Simulation summary

| Formula | Case | Theory | Shortest bond from adsorbate F to surface Nb [Å] |
|---|---|---|---|
| atomic F adsorbed on bare Nb(110) | coverage 0.81 per nm² | r²SCAN+rVV10 | 2.21 |